Calculated properties

Ca-Ti co-doped wurtzite GaN with 8.33% Ca and 8.33% Ti on the cation sites, (0001) film, εxx = εyy = -2%, single SQS cell (Ga40Ca4Ti4N48) by r2SCAN+rVV10 → mean Born effective charge of N (perpendicular to c) -2.70 e, mean Born effective charge of N (along c) -2.87 e